transition-state theory on ωB97M-V//PBE0-D3(BJ) run on gas-phase reaction GaMe2(nPr) → GaHMe2 + propene (remark: not checked against measurements) finished: log10 of the high-pressure rate constant in s⁻¹ (200 °C) = -3.2, log10 of the high-pressure rate constant in s⁻¹ (300 °C) = -0.4, log10 of the high-pressure rate constant in s⁻¹ (400 °C) = 1.6
transition-state theory on r²SCAN-D4//PBE0-D3(BJ) run on gas-phase reaction SnCl3(NHEt) → SnCl3(NH2) + C2H4 (remark: not checked against measurements) finished: log10 of the high-pressure rate constant in s⁻¹ (200 °C) = -13.1, log10 of the high-pressure rate constant in s⁻¹ (300 °C) = -8.5, log10 of the high-pressure rate constant in s⁻¹ (400 °C) = -5.2
transition-state theory on ωB97M-V//PBE0-D3(BJ) run on gas-phase reaction LaEt3 → LaHEt2 + C2H4 (remark: not checked against measurements; the saddle lies below the separated products) finished: log10 of the high-pressure rate constant in s⁻¹ (200 °C) = 4.2, log10 of the high-pressure rate constant in s⁻¹ (300 °C) = 5.9, log10 of the high-pressure rate constant in s⁻¹ (400 °C) = 7.0
transition-state theory on r²SCAN-D4//PBE0-D3(BJ) run on gas-phase reaction ZnMe(NEt2) → ZnHMe + EtN=CHMe (remark: not checked against measurements) finished: log10 of the high-pressure rate constant in s⁻¹ (200 °C) = -4.1, log10 of the high-pressure rate constant in s⁻¹ (300 °C) = -1.0, log10 of the high-pressure rate constant in s⁻¹ (400 °C) = 1.2
transition-state theory on ωB97M(2)//PBE0-D3(BJ) run on gas-phase reaction Mg(nPr)2 → MgH(nPr) + propene (remark: not checked against measurements) finished: log10 of the high-pressure rate constant in s⁻¹ (200 °C) = -2.0, log10 of the high-pressure rate constant in s⁻¹ (300 °C) = 0.7, log10 of the high-pressure rate constant in s⁻¹ (400 °C) = 2.6
transition-state theory on CCSD(T)//PBE0-D3(BJ) run on gas-phase reaction AsH2(OEt) → AsH2(OH) + C2H4 (remark: not checked against measurements) finished: log10 of the high-pressure rate constant in s⁻¹ (200 °C) = -15.5, log10 of the high-pressure rate constant in s⁻¹ (300 °C) = -10.3, log10 of the high-pressure rate constant in s⁻¹ (400 °C) = -6.6
transition-state theory on CCSD(T)//PBE0-D3(BJ) run on gas-phase reaction TaCl4(NEt2) → TaHCl4 + EtN=CHMe (remark: not checked against measurements; the saddle lies below the separated products) finished: log10 of the high-pressure rate constant in s⁻¹ (200 °C) = -6.9, log10 of the high-pressure rate constant in s⁻¹ (300 °C) = -3.3, log10 of the high-pressure rate constant in s⁻¹ (400 °C) = -0.8
transition-state theory on CCSD(T)//PBE0-D3(BJ) run on gas-phase reaction PH2(OMe) → PH3 + HCHO (remark: not checked against measurements) finished: log10 of the high-pressure rate constant in s⁻¹ (200 °C) = -21.5, log10 of the high-pressure rate constant in s⁻¹ (300 °C) = -15.5, log10 of the high-pressure rate constant in s⁻¹ (400 °C) = -11.2